{"compound": "NbAsBr", "space_group": "No. 156", "method": "rev-vdW-DF2", "theoretical bandgap energy [eV]": 0.0}
{"compound": "SnSeTe", "space_group": "No. 164", "method": "r²SCAN+D3(BJ)", "V/N [Å3/atom]": 29}